First-principles data

At the ωB97X-D3(BJ) level, gaseous Ge(NHMe)4⁺ (doublet, cation of: tetrakis(methylamino)germane) shows a Hirshfeld partial charge on germanium of 0.60 e, a least positive Hirshfeld charge on one methylamido ligand of -0.01 e, a most positive Hirshfeld charge on one methylamido ligand of 0.41 e, a Hirshfeld spin on Ge of 0.02, a lowest Hirshfeld spin population on one methylamido ligand of 0.00 and a highest Hirshfeld spin population on one methylamido ligand of 0.90.